First-principles data

Within DFT-HSE06, TiSb2P2 (space group Amm2, no. 38) is found to have a formation energy of -0.2 eV/atom. Within DFT-HSE06, YAgOSe (space group R-3m) is found to have a formation energy of -2.0 eV/atom. Within TM, In5Sb3S3 (space group Pmm2, no. 25) (remark: doubtful: it includes the strain energy of another functional's geometry) is found to have a formation energy of -0.2 eV/atom. Pb2MgSSe2 (space group P3m1, no. 156) was studied in PET-OMat-S (machine-learned potential), where its formation energy equals -0.8 eV/atom. In4TeS3 (space group Fmm2, no. 42) was studied in PET-MAD-S 1.6 (machine-learned potential), where its formation energy equals -0.5 eV/atom. Nb3TaTi3C7 (space group R3m, no. 160) was studied in DFT-HSE06, where its formation energy equals -0.9 eV/atom. Ni2SnAs (space group Pmmn) was studied in DFT-r2SCAN, where its formation energy equals -0.3 eV/atom. ZrTiN2 (space group I41/amd) was studied in DFT-PBEsol, where its formation energy equals -1.9 eV/atom.